| Crystal | Space group | Case | Theory | Magnetic moment of the bismuth atom in the minimum-energy configuration [μB] | Relaxation volume in the lowest-energy state [Å3] | Minimum Bi-Ta distance in the ground state [angstrom] | Minimum Bi-Al distance in the ground state [angstrom] |
|---|---|---|---|---|---|---|---|
| Ta2AlC | No. 194 | vacancy-mediated Bi diffusion, on Al's site, paired with a vacancy of Al | DFT (r2SCAN) | 0 | 6.0 | 2.81 | 3.09 |